Crystal	Space group	System	Theory	Remark	Result
α-aluminum oxide	R3̄c	Co interstitial (Coᵢ), charge +2, spin 3/2, about Ci symmetry, nucleus: Al with 6 O at 1.83 to 2.03 Å, 3.7 Å from the atom with the most spin, mean of 2 alike	DD-PBE0 on HSE06 geometries	-	²⁷Al nuclear quadrupole coupling constant (NQCC) 2.71 MHz; Voronoi spin population of the atom 0.002 electrons
aluminum nitride	-	Zn–vacancy complex (Zn(Al)–V(N)), charge -1, spin 1/2, about Cs symmetry, nucleus: Al with 3 N at 1.88 to 1.91 Å, with the most spin	PBEsol on HSE06 geometries	the sign means little, as η is near 1	²⁷Al nuclear quadrupole coupling constant (NQCC) 6.19 MHz